Computed values

DFT-HSE06 predicts that Ga4AlP2As3 (Imm2) ((010) in-plane biaxial strain of +2.4%) has a calculated band gap Eg of 1.63 eV. MACE-MPA-0 (machine-learned potential) gives MnNF (Pmn21) (under 2 GPa) a volume per atom of 11.5 Å³/atom. r2SCAN+D3(BJ) predicts that C6Cl2N2S4 (P21/c) (under 4 GPa) has a lowest q = 0 optical phonon frequency ν_opt (minus sign if imaginary) of 39.01 cm⁻¹. MACE-MPA-0 (machine-learned potential) gives intermetallic Ti4MoCu3 (P4/mmm) (ε_[100] = -0.8%, uniaxial) a volume per atom of 14.9 Å³/atom. PET-OMat-S (machine-learned potential) gives Pt3CuGe6 (R-3m) a volume per atom of 18.1 Å³/atom. revM06 predicts that ordered ZnAs0.75P1.25 (P1) (in the unit cell of Cd4As3P5) has a calculated band gap Eg of 3.30 eV. SCAN gives CuGa2AsS2 (I-4m2) (remark: doubtful: it includes the strain energy of another functional's geometry) a formation enthalpy of -0.56 eV/atom. r2SCAN+D3(BJ) gives yttrium oxide bromide (P4/nmm) an electron effective mass m* of 0.65 m0.